DFT results

Ca2BiI [P3m1, No. 156] by DFT-PBEsol (remark: without LO-TO splitting) => highest phonon wavenumber at q = 0 (without LO–TO splitting) 205 cm⁻¹
MgZrNi [P-62m] by DFT-PBEsol (remark: without LO-TO splitting) => highest phonon wavenumber at q = 0 (without LO–TO splitting) 339 cm⁻¹